Within r2SCAN+rVV10, Fm-3m LaTe(100) on P42/mnm RuO2(110) is found to have a work of separation W_sep of 3.29 J/m2, a d_min (film–substrate) of 2.34 Å and a ΔΦ (LaTe relative to RuO2) of -2.40 eV.
Within r2SCAN+rVV10, Sr2Nb5O9(001) (P4/mmm)/tungsten(110) (Im-3m) is found to have a work of separation W_sep of 2.03 J/m2, a d_min (film–substrate) of 2.33 Å and a ΔΦ (Sr2Nb5O9 relative to W) of -2.11 eV.
Within r2SCAN+rVV10 with HSE06 band edges, a film of indium nitride (11-20) (P63mc) on LiAlSi(110) (F-43m) is found to have a valence band offset (InN relative to LiAlSi) of -1.22 eV and a conduction band offset (InN relative to LiAlSi) of -1.00 eV.
Within a dielectric-dependent hybrid + spin-orbit coupling, the strontium hafnate–BiScxLu1−xO3 (x = 0.25) heterointerface, coherently strained to (001)-oriented BiSc0.25Lu0.75O3 (remark: this method failed a lab check: barrier for electrons) is found to have a conduction band offset (BiSc0.25Lu0.75O3 relative to SrHfO3) of -1.63 eV.
Zr3GeO8(001) (I-42m)/zirconia(100) (Pca21) was studied in r2SCAN+rVV10, where its work of separation W_sep equals 3.30 J/m2, its d_min (film–substrate) equals 2.12 Å and its interfacial dipole equals -0.207 eV.
Within r2SCAN+rVV10 with HSE06 band edges, Ni3Sn4(001) (C2/m)/CdZnTe2(001) (P-4m2) [zincblende (100)] (remark: this method failed a lab check: a barrier's change between two metals on one substrate) is found to have an electron Schottky barrier of 0.829 eV and a hole Schottky barrier of 0.700 eV.
Within r2SCAN+rVV10 with HSE06 band edges, Fd-3m Si(111) on R-3c RhF3(0001) is found to have a valence band offset (Si relative to RhF3) of 1.98 eV and a conduction band offset (Si relative to RhF3) of -0.107 eV.
Within r2SCAN+rVV10, P63/mmc BN(0001) on F-43m InSb(110) is found to have a work of separation W_sep of 0.218 J/m2, a d_min (film–substrate) of 3.59 Å and an interfacial dipole of -0.176 eV.
Within r2SCAN with HSE06 band edges, rhenium/gallium phosphide (110) (remark: this method failed a lab check: a barrier's change between two contacts on one III–V crystal; this method failed a lab check: a barrier's change between two nitrides or other such compounds on Si or Ge) is found to have an electron Schottky barrier of 0.993 eV and a hole Schottky barrier of 1.24 eV.
Within r2SCAN with HSE06 band edges, Mg on AlGaAs2(110) (remark: this method failed a lab check: a barrier's change between two contacts on one III–V crystal; this method failed a lab check: a barrier's change between two nitrides or other such compounds on Si or Ge) is found to have an electron Schottky barrier of 0.752 eV and a hole Schottky barrier of 0.987 eV.
ruthenium monosilicide (110) (P213)/silica(01-11) (P3221) was studied in r2SCAN+rVV10, where its work of separation W_sep equals 1.39 J/m2, its d_min (film–substrate) equals 1.67 Å and its interfacial dipole equals 0.217 eV.
the cobalt(0001)–gallium telluride monolayer interface was studied in r2SCAN+rVV10, where its unrelaxed work of adhesion equals 1.02 J/m2, its interfacial spacing equals 2.46 Å, its contact work function equals 5.07 eV and its vacuum level shift on adding the 2D layer equals -0.973 eV.